Computed values

LaVO4 [#125], hole carriers
functional: r2SCAN with spin–orbit coupling
Seebeck coefficient S at T = 300 K and doping concentration 1e+18 cm⁻³: 768 μV K⁻¹
Seebeck coefficient S at T = 300 K and doping concentration 1e+19 cm⁻³: 570 μV K⁻¹
Seebeck coefficient S at T = 300 K and doping concentration 1e+20 cm⁻³: 373 μV K⁻¹
Seebeck coefficient S at T = 300 K and doping concentration 1e+21 cm⁻³: 185 μV K⁻¹

Tl4GeS4 [Cc], electrons
functional: r2SCAN with spin–orbit coupling
Seebeck coefficient S at T = 300 K and doping concentration 1e+18 cm⁻³: -537 μV K⁻¹
Seebeck coefficient S at T = 300 K and doping concentration 1e+19 cm⁻³: -343 μV K⁻¹
Seebeck coefficient S at T = 300 K and doping concentration 1e+20 cm⁻³: -178 μV K⁻¹
Seebeck coefficient S at T = 300 K and doping concentration 1e+21 cm⁻³: -63 μV K⁻¹

Na4TiO4 [#2], hole carriers
functional: r2SCAN with spin–orbit coupling
remark: The holes are so heavy that they may hop rather than move in bands, which the calculation assumes
Seebeck coefficient S at T = 300 K and doping concentration 1e+18 cm⁻³: 816 μV K⁻¹
Seebeck coefficient S at T = 300 K and doping concentration 1e+19 cm⁻³: 618 μV K⁻¹
Seebeck coefficient S at T = 300 K and doping concentration 1e+20 cm⁻³: 419 μV K⁻¹
Seebeck coefficient S at T = 300 K and doping concentration 1e+21 cm⁻³: 222 μV K⁻¹

La2Ti2O7 [P21], electrons
functional: HSE06 with spin–orbit coupling
Seebeck coefficient S at T = 300 K and doping concentration 1e+18 cm⁻³: -574 μV K⁻¹
Seebeck coefficient S at T = 300 K and doping concentration 1e+19 cm⁻³: -376 μV K⁻¹
Seebeck coefficient S at T = 300 K and doping concentration 1e+20 cm⁻³: -184 μV K⁻¹
Seebeck coefficient S at T = 300 K and doping concentration 1e+21 cm⁻³: -58 μV K⁻¹

ordered CuBSe1.5S0.5 [#5], hole carriers
functional: HSE06 with spin–orbit coupling
Seebeck coefficient S at T = 300 K and doping concentration 1e+18 cm⁻³: 420 μV K⁻¹
Seebeck coefficient S at T = 300 K and doping concentration 1e+19 cm⁻³: 230 μV K⁻¹
Seebeck coefficient S at T = 300 K and doping concentration 1e+20 cm⁻³: 87 μV K⁻¹
Seebeck coefficient S at T = 300 K and doping concentration 1e+21 cm⁻³: 50 μV K⁻¹

elpasolite Cs2KYF6, hole carriers
functional: r2SCAN with spin–orbit coupling
remark: The holes are so heavy that they may hop rather than move in bands, which the calculation assumes
Seebeck coefficient S at T = 300 K and doping concentration 1e+18 cm⁻³: 866 μV K⁻¹
Seebeck coefficient S at T = 300 K and doping concentration 1e+19 cm⁻³: 667 μV K⁻¹
Seebeck coefficient S at T = 300 K and doping concentration 1e+20 cm⁻³: 469 μV K⁻¹
Seebeck coefficient S at T = 300 K and doping concentration 1e+21 cm⁻³: 271 μV K⁻¹

Sr3Cu2Sc2O5S2 [#139], negative charge carriers (e⁻)
functional: r2SCAN with spin–orbit coupling
Seebeck coefficient S at T = 300 K and doping concentration 1e+18 cm⁻³: -381 μV K⁻¹
Seebeck coefficient S at T = 300 K and doping concentration 1e+19 cm⁻³: -193 μV K⁻¹
Seebeck coefficient S at T = 300 K and doping concentration 1e+20 cm⁻³: -61 μV K⁻¹

Li3RhH4 [#63], hole carriers
functional: HSE06 with spin–orbit coupling
Seebeck coefficient S at T = 300 K and doping concentration 1e+18 cm⁻³: 678 μV K⁻¹
Seebeck coefficient S at T = 300 K and doping concentration 1e+19 cm⁻³: 480 μV K⁻¹
Seebeck coefficient S at T = 300 K and doping concentration 1e+20 cm⁻³: 283 μV K⁻¹
Seebeck coefficient S at T = 300 K and doping concentration 1e+21 cm⁻³: 95 μV K⁻¹